Computed values

Within DFT (r2SCAN), the Σ59 (7-13)[11-2] symmetric tilt grain boundary in fcc Au (remark: a lower structure may exist) is found to have a shortest Au-Au distance of 2.69 Å.